DFT results

At the HSE06 + spin-orbit coupling level, electrons in alpha-quartz-type aluminium phosphate shows a (PF/τ)_max (300 K) of 2.9 ×10¹⁰ W/(m K² s), a (PF/τ)_max (600 K) of 8.4 ×10¹⁰ W/(m K² s) and a (PF/τ)_max (900 K) of 15 ×10¹⁰ W/(m K² s).

At the r2SCAN+rVV10 level, SbF5 [C2/c] shows a specific heat at constant volume at 298 K of 0.551 J g⁻¹ K⁻¹.

At the r2SCAN+rVV10 level, GeTeSe [C2/m, No. 12] (at 300 K) shows a κ_L along a of 0.59 W m-1 K-1, a phonon thermal conductivity along b of 5.7 W m-1 K-1 and a LTC along the c-axis of 0.58 W m-1 K-1.

At the r2SCAN + spin-orbit coupling level, holes in LiLaGe2 [Pnma, No. 62] (remark: The undoped crystal's own electrons and holes change the coefficient by 10 μV/K or more up to 10²¹ per cm³ at 300 K, up to 10²¹ at 600 K and up to 10²¹ at 900 K, and the second set's often at heavier doping and lower temperature too. Those values, of which some even have their sign reversed, hang on the overlap, and on giving electrons and holes the same relaxation time. r2SCAN can close a real gap. HSE06 gives these bands no gap) shows a Seebeck coefficient at 600 K and a carrier concentration of 1e+18 cm⁻³ of 4 uV/K, a Seebeck coefficient at 600 K and a carrier concentration of 1e+19 cm⁻³ of 4 uV/K, a Seebeck coefficient at 600 K and a carrier concentration of 1e+20 cm⁻³ of 4 uV/K and a Seebeck coefficient at 600 K and a carrier concentration of 1e+21 cm⁻³ of 3 uV/K.